[GGA-PBEsol] Pb3S2I2, (110)-oriented film, slab thickness of about 12 Å, indexed in the ordered cell, Pb atoms nearest the surface replaced with Sr: E_vac − E_CBM = 3.95 eV
[GGA-PBEsol] MgCdS2, (010)-oriented film, thickness ~13 Å, Sn replacing the outermost Mg atoms: E_vac − E_CBM = 3.47 eV